Calculated properties

crystal, space group, system, functional, remark, result
non-crystalline In-Zn oxide of metal composition In:Zn = 2:1, -, "O atom (bonded to 4 In; 3.55 Å from the defect) at an O vacancy holding two H (charge 0; as two H on metals; the missing O was bonded to 2 In and 2 Zn; nearest metals Zn at 2.1 Å, In at 2.3 Å, In at 2.5 Å, In at 3.0 Å and Zn at 3.3 Å)", DFT (r2SCAN), "such values missed their lab check; a learned potential made the glass; includes a lasting rearrangement of the glass; the sign means little, as η is near 1", quadrupole coupling C_Q of ¹⁷O -1.16 MHz; field-gradient asymmetry η 0.98
HfZrO4, Pc, "Si on Hf's site next to W on Hf's site, an ordered alloy, in its lowest form at each charge", DFT (r2SCAN), the supercell may bias an open shell's anisotropy; not checked against measurements, "lowest principal value of the elastic dipole (positive if it expands the crystal) (charge +1, Fermi level at the valence band top) -13.7 eV; middle principal value of the elastic dipole (positive if it expands the crystal) (charge +1, Fermi level at the valence band top) -3.4 eV; highest principal value of the elastic dipole (positive if it expands the crystal) (charge +1, Fermi level at the valence band top) 7.2 eV"
non-crystalline In–Ga–Zn oxide with [In]:[Ga]:[Zn] = 5:1:6, -, "O atom (bonded to 2 In, 1 Ga and 1 Zn; to 1 In, 1 Ga and 1 Zn without the defect; 3.23 Å from the defect) at interstitial H (charge +1; as a hydroxyl; nearest metals In at 2.6 Å, In at 2.7 Å, In at 2.7 Å, Zn at 2.9 Å and Ga at 2.9 Å)", HSE06 on r2SCAN geometries, such values missed their lab check; a learned potential made the glass; includes a lasting rearrangement of the glass, quadrupole coupling C_Q of ¹⁷O -1.81 MHz
GaAs, "F-43m, cubic", "O-on-As substitution at the Ga-core perfect 60° dislocation, Burgers vector 1/2⟨110⟩, line along ⟨110⟩, glide plane (111), core structure: glide set, with a 5/7 ring and a single period, one defect per 16.0 Å of line", DFT (r2SCAN), -, "distance from O to its nearest atom (in the bulk, charge +1) 2.01 Å; Löwdin charge of O (in the bulk, charge +1) -0.67 e"
non-crystalline In–Ga–Zn oxide with [In]:[Ga]:[Zn] = 1:4:1, -, "O atom (bonded to 1 In, 1 Ga and 1 Zn at 1.80 to 2.09 Å), defect-free, quenched sample 5", LAK on r2SCAN geometries, such values missed their lab check; a learned potential made the glass, quadrupole coupling C_Q of ¹⁷O 4.86 MHz
non-crystalline In-Ga oxide of metal composition In:Ga = 1:5, -, "O atom (neighbours Ga at 1.84 Å (which has 4 O), Ga at 1.90 Å (5 O), Ga at 2.00 Å (5 O)), defect-free, quenched sample 2, 1 eV broadening, energy scale calibrated to ZnO's measured peak", r2SCAN with a full core hole, not checked against measurements; a learned potential made the glass, peak cross-section of the O K-edge absorption (1st of 2 peaks) 1.36 Mb; peak cross-section of the O K-edge absorption (2nd of 2 peaks) 0.89 Mb
layered hexagonal (held flat) Al0.75Sc0.25N with Hf on 6.25% of the cation sites and compensating vacancies on 2.08% of the cation sites, -, "clamped to the wurtzite phase's (0001) plane at -1% biaxial strain, one quasi-random Al32Sc12Hf3N48 cell", DFT (PBEsol), the same calculation in HSE06 missed its lab check, computed band gap (counting any defect levels) 1.55 eV
"substitutional C on the Si site near the interface of SiO2 on the polar faces of 4H-SiC, model 3", -, "3.2 Å into the 4H-SiC from interface 1, the Si face, (0001), of 4H-SiC against SiO2, at a site bonded to 4 C", hybrid DFT (HSE06), one site in one model; this method missed its lab check, transition level above valence band of amorphous SiO2 (0/-1) 5.43 eV; transition level below conduction band of amorphous SiO2 (0/-1) 2.05 eV
the reaction CH3CH(CH3)OH* → CH3CH(CH2)OH* + H* on Ru(0001) precovered with 2.9 tmm per nm², -, "1.02 nm² cell, tmm: trimethylenemethane", RPBE//rev-vdW-DF2, it binds differently on the clean surface, "energy of the transition state less that on the clean surface, both relative to the gas 2.02 eV"
Si-I, -, "gold on a lattice site next to an interstitial vanadium atom, charge 0, spin 1, about C3v symmetry, nucleus: Si with 4 Si at 2.33 to 2.36 Å, 4.79 Å from the atom with the most spin, mean of 3 alike", hybrid DFT (HSE06), -, net spin on the atom (in its Voronoi cell) 0.005 electrons; net s spin on the atom (in its PAW sphere) 0.003 electrons; net p spin on the atom (in its PAW sphere) -0.002 electrons; net d spin on the atom (in its PAW sphere) 0.001 electrons
reaction Cu(hfac)(vtms)* → Cu(CF3C(O)CC(CF3)O)(vtms)* + H* on Cu(111), -, "hfac: hexafluoroacetylacetonate, vtms: vinyltrimethylsilane, SiC5H12", rev-vdW-DF2, this method missed its lab check, activation barrier from the adsorbed reactant 2.20 eV; energy of the transition state relative to the gas-phase reactant 0.99 eV
SiC, P63mc, "recoiling Si atom, 4H polytype, on one of the polytype's inequivalent sites, bonded to 4 C, 192-atom cell at 0 K, kicked about 3° off [0001], 3° from pointing at a bonded neighbour, on a line that passes 0.1 Å from the C atom 1.9 Å ahead", r2SCAN molecular dynamics, -, greatest kinetic energy of any other atom (after a recoil of 11.9 eV) 5.3 eV; greatest kinetic energy of any other atom (after a recoil of 14.3 eV) 6.8 eV; greatest kinetic energy of any other atom (after a recoil of 17.2 eV) 8.6 eV; greatest kinetic energy of any other atom (after a recoil of 20.6 eV) 10.7 eV; greatest kinetic energy of any other atom (after a recoil of 24.8 eV) 13.6 eV; greatest kinetic energy of any other atom (after a recoil of 29.7 eV) 17.0 eV
"freestanding (011)-oriented ZrO2 thin film 8 cation layers thick, cut from the ferroelectric orthorhombic Pca2_1 phase", -, "polar axis c, with 1 × (O added as a peroxide) on each face per 38 Å² cell, faces named by its polarization as cut", one-shot HSE06 on r2SCAN+rVV10 orbitals and geometries, "not checked against measurements; the film left that phase as it relaxed, and what it became depends on the search; the bare film is only metastable", "energy change from the bare film (per O added as a peroxide, taking up O2, negative if favorable) -0.652 eV"
encounter complex of IrCl3 and SiCl2 preceding the gas-phase insertion that yields Ir(SiCl3)Cl2, -, triplet, r2SCAN-D4//ωB97X-D3(BJ), not checked against measurements; strong spin-orbit coupling is left out, enthalpy at 298 K relative to the separated reactants -231.6 kJ/mol
a shorted capacitor of wurtzite AlN (0001) between Pt(111) electrodes, -, "8 cation planes thick, fcc Pt strained to fit the film, abrupt single-domain model, with 1/3 N removed and 1/3 O added for each outermost cation at its top interface, polarized toward the top interface, at the interface that the polarization points away from", r2SCAN+rVV10, not checked against measurements; an electrode reconstructed, distance from the film's outermost cations to the electrode's first plane 2.63 Å; buckling of the electrode's first plane 0.33 Å; Bader charge of the nearer half of the electrode 1.21 e/nm²; mean Bader charge of the film's outermost N -1.95 e; greatest height of the film's N beyond its outermost cations 0.52 Å
A-type La2O3, -, "cobalt-for-lanthanum substitution, charge 0, spin 2, about Cs symmetry", r2SCAN on HSE06 geometries, -, net spin on all the Co atoms 2.98 electrons; net spin on all the La atoms 0.04 electrons; net spin on all the O atoms 0.98 electrons
hydroxylated (-111) face of monoclinic-phase HfO2 with singly coordinated OH at 2.3 nm⁻² and bridging OH at 2.3 nm⁻², -, "band of the Hf-O stretch of OH bonded to Al and Hf (one mode per cell) at the reacting site after the step O-H* + AlMe3 → O-AlMe2* + CH4, 1.3 nm² cell", rev-vdW-DF2, "such values missed their lab check in r2SCAN+rVV10; the product may have lower forms; less sure, as it couples to atoms that were held", harmonic wavenumber 396 cm-1
non-crystalline In–Ga–Zn oxide with [In]:[Ga]:[Zn] = 1:1:2, -, "O atom (neighbours Ga at 1.85 Å (which has 4 O), Zn at 1.99 Å (3 O), Zn at 2.07 Å (3 O), Zn at 2.10 Å (4 O); 2.45 Å from the defect) at an O vacancy (charge 0; the missing O was bonded to 1 Ga and 3 Zn; nearest metals Ga at 1.4 Å, Zn at 1.7 Å, Zn at 1.7 Å, Zn at 2.3 Å and Zn at 3.3 Å), 1 eV broadening, energy scale calibrated to ZnO's measured peak", r2SCAN with a full core hole, such values missed their lab check; a learned potential made the glass, onset of the O K-edge absorption (where the cross-section reaches 0.25 Mb) 532.07 eV; centroid of the O K-edge absorption (over 528 to 548 eV) 538.67 eV; peak energy of the O K-edge absorption (the only peak) 534.8 eV
cubic In2O3, -, "nitrogen-tungsten pair (N_{O}–W_{In}), charge +2, C1 symmetry, local vibrational mode: the 3rd highest of 6, mostly of atoms other than the defect's N", DFT (r2SCAN), may lie within the host's longitudinal optical band, share of the mode's kinetic energy (on an O 2.65 Å from the defect's N) 0.21; share of the mode's kinetic energy (on an O 2.87 Å from the defect's N) 0.20; share of the mode's kinetic energy (on a W 1.80 Å from the defect's N) 0.03; share of the mode's kinetic energy (on a nearby O) 0.02
the gas-phase protolysis Sc(Me-amd)3 + N2H4 → Sc(Me-amd)2(NH2NH) + HMe-amd, -, "HMe-amd: N,N'-dimethylacetamidine, Me-amd: N,N'-dimethylacetamidinate", PBE0-D3(BJ)//ωB97X-D3(BJ), the same calculation in ωB97M-V missed its lab check on transition metals' reaction enthalpies, reaction enthalpy at 298 K 52.9 kJ/mol
gaseous TaCl5, -, name: tantalum pentachloride, binary-encounter-Bethe (BEB) theory on G0W0 levels//ωB97X-D3(BJ), not checked against measurements, total electron-impact ionization cross section at 12 eV 0.152 Å²; total electron-impact ionization cross section at 15 eV 2.57 Å²; total electron-impact ionization cross section at 20 eV 8.01 Å²; total electron-impact ionization cross section at 30 eV 14.9 Å²; total electron-impact ionization cross section at 50 eV 20.1 Å²; total electron-impact ionization cross section at 70 eV 21.0 Å²
"bare, unpassivated (001) surface of the C54 polymorph of TiSi2", -, "N atom (in C6H18N3Ti; bonded to 2 C and Ti, and to Ti of the surface; one of 2 alike) of reacted TiCp(NMe2)3 (split into C6H18N3Ti (on Si and Ti) and C5H5 (on Ti)), coverage 0.64 per nm²", PBEsol ΔSCF on r2SCAN+rVV10 geometries, "its lab check passed, but had no case like this; the thin slab distorts; the surface is metastable, as it has a lower form; other products may be lower", "core-level N 1s binding energy (from the Fermi level, calibrated to one measured line) 398.50 eV"
polar orthorhombic (Pca21) ZrO2 with Al on 12.5% of the cation sites and compensating vacancies on 3.12% of the O sites, -, "clamped to the polar phase's (001) plane at +2% biaxial strain, in its own lowest orientation, one quasi-random Zr28Al4O62 cell", r2SCAN+rVV10, the best-oriented polar phase is strongly distorted, mean Bader charge of Al 2.59 e; mean Bader charge of Zr 2.68 e; mean Bader charge of O -1.38 e
clean Rh(111), -, "ordered monolayer of the carboxylic acid C8H8O2 (R-COOH → RCOO* + ½ H2, R = benzyl)", r2SCAN+rVV10 on rev-vdW-DF2 geometries, "not checked against measurements; a small difference, which magnifies errors", "reaction energy per added molecule (on going from 3.22 to 4.02 per nm², negative if favourable) -1.7 eV; reaction energy per added molecule (on going from 4.02 to 4.60 per nm², negative if favourable) 0.1 eV"